Compound; Space group; System; Method; Remark; Result
ZrC; #225; in tension along [111], other stresses relaxed; r²SCAN; past the first instability in r2SCAN; "shortest Zr-C distance (among the unstrained crystal's neighbours, at the highest stress) 2.6 Å; longest Zr-C distance (among the unstrained crystal's neighbours, at the highest stress) 2.60 Å"
clean Al(111) single-crystal surface; -; ordered monolayer of the phosphonic acid C12H27O3P (R-PO(OH)2 → RPO3* + H2, R = dodecyl), 3.63 molecules per nm², 1 per cell; r2SCAN+rVV10 on rev-vdW-DF2 geometries; "this kind of calculation missed its lab check; such changes were mostly too negative; a thicker slab binds a little more weakly"; change in work function on coating -1.25 eV